First-principles data

r2SCAN meta-GGA predicts that antipolar orthorhombic (Pbca) ZrO2 with Ce on 6.25% of the cation sites (stress-free, one quasi-random Zr30Ce2O64 cell) has a shortest pseudocubic lattice parameter of 5.075 Å, a middle pseudocubic lattice parameter of 5.124 Å and a maximum pseudocubic lattice parameter of 5.287 Å. r2SCAN+rVV10 gives polar o-HfO<sub>2</sub> with 6.25% of the cations replaced by Al and 1.56% of the O sites left vacant as compensation (clamped to the polar phase's (111) plane at -2% biaxial strain, in its own lowest orientation, one quasi-random Hf30Al2O63 cell) (remark: not checked against measurements; the best-oriented polar phase is strongly distorted) a shortest pseudocubic lattice parameter of 4.999 Å, a middle pseudocubic lattice parameter of 5.020 Å and a maximum pseudocubic lattice parameter of 5.202 Å. DFT-LDA gives In/Nb co-doped tetragonal ZrO<sub>2</sub> (P42/nmc) with 3.12% In and 3.12% Nb on the cation sites (stress-free, one quasi-random Zr30InNbO64 cell) (remark: not checked against measurements) a shortest pseudocubic lattice parameter of 5.032 Å, a middle pseudocubic lattice parameter of 5.033 Å and a maximum pseudocubic lattice parameter of 5.120 Å. r2SCAN meta-GGA gives antipolar orthorhombic (Pbca) ZrO<sub>2</sub> with Sc on 6.25% of cation sites, compensating vacancies on 1.56% and uncompensated vacancies on 1.56% of O sites (stress-free, one quasi-random Zr30Sc2O62 cell) (remark: not checked against measurements) a shortest pseudocubic lattice parameter of 5.045 Å, a middle pseudocubic lattice parameter of 5.101 Å and a maximum pseudocubic lattice parameter of 5.256 Å. HSE06 hybrid DFT predicts that monoclinic ZrO<sub>2</sub> (P21/c) with 6.25% of its metal sites occupied by Si and 3.12% of its O sites empty, the vacancies being uncompensated (stress-free, one quasi-random Zr30Si2O62 cell) (remark: not checked against measurements) has a shortest pseudocubic lattice parameter of 5.137 Å, a middle pseudocubic lattice parameter of 5.176 Å and a maximum pseudocubic lattice parameter of 5.353 Å. HSE06 hybrid DFT gives dual cation-doped m-HfO<sub>2</sub> (P21/c) with Al on 12.5% and Ti on 6.25% of cation sites and charge-compensating vacancies on 3.12% of O sites (stress-free, one quasi-random Hf26Al4Ti2O62 cell) (remark: not checked against measurements) a shortest pseudocubic lattice parameter of 5.076 Å, a middle pseudocubic lattice parameter of 5.091 Å and a maximum pseudocubic lattice parameter of 5.268 Å. r2SCAN+rVV10 gives non-polar orthorhombic (Pbcn) HfO2 with Sc on 6.25% of the cation sites and Nb on 6.25% of the cation sites (stress-free, one quasi-random Hf28Sc2Nb2O64 cell) (remark: not checked against measurements) a shortest pseudocubic lattice parameter of 4.888 Å, a middle pseudocubic lattice parameter of 5.194 Å and a maximum pseudocubic lattice parameter of 5.709 Å. HSE06 hybrid DFT predicts that monoclinic (P21/c) HfO2 with Si on 6.25% of the cation sites (stress-free, one quasi-random Hf30Si2O64 cell) (remark: not checked against measurements) has a shortest pseudocubic lattice parameter of 5.108 Å, a middle pseudocubic lattice parameter of 5.127 Å and a maximum pseudocubic lattice parameter of 5.340 Å.